r²SCAN predicts that a (010) slab of monoclinic BBa2Ge2Ir2 (C2/m, monoclinic) (t_film = 10.7 Å) has a surface energy of 1.13 J/m2.

MS0 gives a (100) film of NSc3Si (film thickness ~9 Å, plane indexed on the ordered lattice, Ga replacing the outermost Sc atoms) a density of states within about 0.2 eV of the Fermi energy of 0.504 states/eV per atom.

HSE06 predicts that neutral interstitial La (La_i) in monoclinic Ag6Al6La (C2/m, monoclinic) (supercell size: 26 atoms, reference: pure elements) (remark: doubtful: it includes the strain energy of another functional's geometry) has a formation energy of 4.56 eV.

r²SCAN predicts that a (100) slab of stannite Cu2GeHgTe4 (I-42m, tetragonal) (t_film = 15.3 Å) has an electron affinity (EA) of 4.74 eV.

r2SCAN+rVV10 predicts that a neutral Si monovacancy (V_Si) (site 3 of 8) in monoclinic NiSi8Ti5Zr2 (Pm, monoclinic) (supercell size: 32 atoms, reference: pure elements) (remark: doubtful: it includes the strain energy of another functional's geometry) has a formation energy of 1.75 eV.

HSE06 predicts that a S substitutional on C (S_C) (next to 2 Hf, 3 Ta and 1 V) in monoclinic C4HfTa4V (P2/m, monoclinic) (1 out of 16) has a density of states within about 0.4 eV of the Fermi energy of 0.276 states/eV per atom.

HISS gives the (110) surface of La8Ag2Al (C2/m) (9.8 Å film) a calculated band gap of 0.00 eV.

DD-RSH-CAM predicts that an Au substitutional on Mg (Au_Mg) in tetragonal MgN4WZn2 (I-42m, tetragonal) (1 out of 5) has a calculated largest eigenvalue gap in the neighborhood of the Fermi level of 1.728 eV, a calculated occupied-unoccupied gap of 1.670 eV, a net spin magnetisation per cell of 1 μB and a highest spin magnetic moment among all atomic sites of 0.365 μB.

r²SCAN gives a neutral Si vacancy (site 2 of 4) in CaY3Si8 (P-4m2) (48-atom cell, from the pure elements) a formation energy of -0.11 eV.

evGW@r2SCAN predicts that monoclinic Al3N2O6Sc3 (C2/m, monoclinic) has a calculated largest eigenvalue gap in the neighborhood of the Fermi level of 5.629 eV and a calculated occupied-unoccupied gap of 5.629 eV.

r²SCAN gives a (100) slab of tetragonal GeLaORh (P4/nmm, tetragonal) (t_film = 8.2 Å) a valence band maximum below the vacuum level of 3.66 eV.

PET-MAD-S 1.6 (machine-learned potential) predicts that monoclinic Pb2Sc (P21/m, monoclinic) has a bulk modulus B0 of 60 GPa.

r²SCAN predicts that a neutral O monovacancy (V_O) in orthorhombic FrHO (Cmc21, orthorhombic) (supercell size: 36 atoms, reference: pure elements) (remark: doubtful: it includes the strain energy of another functional's geometry) has a formation energy of 3.88 eV.

r²SCAN predicts that a (10-10) slab of hexagonal Pd2PtZn3Zr3 (P-62m, hexagonal) (t_film = 18.5 Å) has a surface energy of 1.93 J/m2.

PBEsol+SOC predicts that TbTl3 (Pm-3m) (remark: not the ground state) has a net magnetization of 1.43 μB per atom.

optPBE-vdW gives trigonal BiCaMg2P (P3m1, trigonal) (remark: doubtful: it includes the strain energy of another functional's geometry) a heat of formation of -0.77 eV atom⁻¹.

HSE12s gives a neutral Si monovacancy (V_Si) (next to 1 Ge, 1 Si and 2 Sn) in orthorhombic GeSi2Sn (Imm2, orthorhombic) (supercell of 32 atoms) a density of states within about 0.4 eV of the Fermi energy of 0.124 states/eV per atom.

PBEsol gives a (110) slab of orthorhombic Al5Cu (Pmmm, orthorhombic) (t_film = 11.2 Å) (remark: doubtful) a density of states within about 0.2 eV of the Fermi energy of 0.418 states/eV per atom.

PBEsol gives monoclinic BaCuSe3Y (P21/m, monoclinic) (remark: without LO-TO splitting) a highest Γ-point phonon frequency of 208 1/cm.

r²SCAN gives trigonal Nb2SSiTe (P3m1, trigonal) a density of states within about 0.4 eV of the Fermi energy of 0.359 states/eV per atom.

PET-OMat-S (machine-learned potential) gives tetragonal BiCaMg (I4/mmm, tetragonal) a minimum optical phonon frequency ω_min at the Γ point (imaginary modes negative) of 51.93 1/cm.

PBEsol gives a (100) slab of tetragonal HfMgPt2Sr (I-4m2, tetragonal) (t_film = 8.7 Å) a surface energy of 1.25 J/m2.

PBEsol gives Y2GaAu (Amm2) a density of states within about 0.4 eV of the Fermi energy of 0.794 states/eV per atom.

PBEsol gives a neutral Pt monovacancy (V_Pt) (site 1 of 5) in tetragonal CrPt14Rh (P4/mmm, tetragonal) (supercell of 32 atoms) an average outward displacement of the defect's nearest neighbors of -0.057 Å and a max. displacement of host atoms of 0.062 Å.

MS-PBEl gives orthorhombic Ag4InPd2Sb (Immm, orthorhombic) a heat of formation of -0.14 eV atom⁻¹.

r2SCAN+rVV10 predicts that monoclinic CdCl6V2 (C2/m, monoclinic) (remark: not the ground state; doubtful) has a direction-averaged hole mass mh (harmonic mean) of 5.380 m0.

r²SCAN gives a neutral Mg monovacancy (V_Mg) (12-fold site) in hexagonal Au4Mg6Sr (P-6m2, hexagonal) (supercell size: 33 atoms, reference: pure elements) a formation energy of 1.24 eV.

PBEsol gives a (100) slab of orthorhombic ErGa (Cmcm, orthorhombic) (t_film = 4.3 Å) a highest spin magnetic moment among all atomic sites of 2.389 μB.

MS-B86bl predicts that triclinic Al4Mo2NbTi3 (P1, triclinic) (remark: doubtful: it includes the strain energy of another functional's geometry) has a heat of formation of -0.27 eV atom⁻¹.

EAM (force field) predicts that trigonal AlCu2 (P-3m1, trigonal) has a mean atomic volume of 11.5 Å^3/atom.

OFR2 predicts that a neutral Au monovacancy (V_Au) (next to 8 Au and 4 Pd) in tetragonal Au6CuPd (P4/mmm, tetragonal) (supercell of 32 atoms) has a density of states within about 0.4 eV of the Fermi energy of 0.330 states/eV per atom.

HISS gives a sheet of orthorhombic O4Sn3Zn (Amm2, orthorhombic) (3L) (remark: doubtful) a valence band maximum below the vacuum level of 4.24 eV.